compound  space group  system  theory  remark  result  measured
PbTe3  P4/mmm  -  SevenNet-0 (machine-learned potential)  without LO-TO splitting  ω_max(Γ) 79 1/cm  -
B4PBiSb2  R3m  -  LDA  -  V/N 16.7 Å³/atom  -
Mg2NiSc2  I4/mmm  biaxial ε_∥ = -2%, (001) plane  rSCAN  -  average DOS within approximately ±0.2 eV of the Fermi level 0.525 states/eV per atom  -
CaLa2O6Sn  R-3  -  PBEsol  -  elastic tensor component C33 153.7 GPa; elastic tensor component C44 45.04 GPa; Poisson's ratio (Hill) 0.279; longitudinal sound velocity v_l (polycrystalline) 5.340 km s⁻¹; v_t (polycrystal) 2.959 km s⁻¹; elastic-constant Debye temperature T_D 403.4 K  -
CNTiV  P4/nmm  -  HSE06  -  calculated band gap 0.00 eV  -
AlAuTi  Immm  -  EAM (force field)  -  V/N 18.0 Å³/atom  -
CaO2  I4_1/amd  -  PBEsol  -  V/N 16.5 Å³/atom  -
Be2HgZnSe4  Cm  +3.6% shear strain between [100] and [010]  r²SCAN  -  static dielectric constant 11.3  -
Cu3Te2  P-3m1  -  LDA  -  formation energy from the elements 0.20 eV atom⁻¹  -
BrCa2ClO2Zn  I4mm  -  PBEsol  -  static dielectric constant 16.1  -
Au3BiSb2Sn6  C2/m  uniaxial [001] strain of +1.5%, laterally clamped  PBEsol  without LO-TO splitting  ω_max(Γ) 127 1/cm  -
ordered Cd0.6Zn0.4Se0.4S0.4Te0.2  Imm2  -  optPBE-vdW  -  conduction-band effective mass 0.07 m_e  -
BiHf2NaO6  R3  uniaxial [11-20] strain of +2%  r²SCAN  -  avg. transverse strain ε_T -0.530 %  -
Nb3Ru  Fm-3m  -  SCAN+rVV10  -  V/N 16.4 Å³/atom  -
L10 IrTa  -  uniaxial [100] strain of +1%  PBEsol+SOC  -  average DOS within approximately ±0.2 eV of the Fermi level 0.765 states/eV per atom; avg. Fermi velocity v_F 6.024 10⁵ m/s  -
AgAl4Cu2  I4/mmm  constrained to the RhCu2Al4 lattice  LDA  -  average DOS within approximately ±0.2 eV of the Fermi level 0.275 states/eV per atom  -
AlAs  -  biaxial ε_∥ = +1.5%, (001) plane  PBEsol  -  calculated band gap 1.18 eV  unstrained AlAs (zinc blende, F-43m): band gap = 2.15 eV (300 K, indirect)
GaLiPdZr  F-43m  -  r²SCAN  -  crystal density 7.282 g/cm³; mean distance to the closest neighbouring atom 2.729 Å; cell parameter a 6.301 Å; ⟨d_NN⟩ (Zr site, 8-fold coordination) 2.729 Å  -
Pb4S4TeZn  Imm2  -  GAM  -  conduction-band effective mass 0.87 m_e  -
ordered AlAs0.5Sb0.5  P3m1  biaxial ε_∥ = +0.5%, (0001) plane  LDA+SOC  doubtful: the gap is so narrow that the bands may be crossed or inverted  calculated band gap 0.06 eV  -
In2AlGaSe4  I-42m  -  r²SCAN  -  cell parameter a 8.243 Å; c 6.063 Å; crystal density 5.177 g/cm³; mean distance to the closest neighbouring atom 2.556 Å  -
IrMo2Rh  Pmmm  -  HSE06  doubtful  average DOS within approximately ±0.2 eV of the Fermi level 0.401 states/eV per atom  -
Ca2ClN2  C2/c  -  r²SCAN  -  V/N 16.9 Å³/atom  -
C4Fe4LaSr3  I4mm  -  HSE06  -  formation energy from the elements 0.40 eV atom⁻¹  -
ordered PbSe0.25S0.75  Pm-3m  -  PBEsol  -  Voigt–Reuss–Hill shear modulus 31.38 GPa; VRH-averaged elastic modulus E 79.75 GPa; maximum zone-centre vibrational frequency of the computational cell 112.0 1/cm; ΔH_mix relative to PbSe (Fm-3m) and PbS (Fm-3m) 10.27 meV per atom; Poisson's ratio (Hill) 0.271; longitudinal sound velocity v_l (polycrystalline) 3.561 km s⁻¹  -
Y3AlN  Pm-3m  -  PBEsol  -  V/N 21.1 Å³/atom  -
NiTe  R3m  -  r²SCAN  without LO-TO splitting  ω_max(Γ) 236 1/cm  -
Al2NP  P3m1  biaxial ε_∥ = +1%, (0001) plane  vdW-DF2  -  elastic strain energy 2.004 meV per atom; mean in-plane stress (negative in compression) 2.051 GPa  -
ClCsO6Ti  P312  -  r²SCAN  -  calculated smallest valence-to-conduction band gap at the same k-point 1.901 eV  -
Ga2Rh2Sn  P-3m1  -  PBEsol+DMFT  -  maximum PM-phase persistent d-shell moment 0.031 μ_B; largest unscreened (instantaneous) d-shell local moment 1.142 μ_B; quasi-particle mass in units of the bare band mass 1.061  -
CaCuScTe3  Cmcm  -  r²SCAN  -  conduction-band effective mass 0.69 m_e  -
ReS5TeW2  Cm  -  LDA  doubtful: it includes the strain energy of another functional's geometry  formation energy from the elements -0.66 eV atom⁻¹  -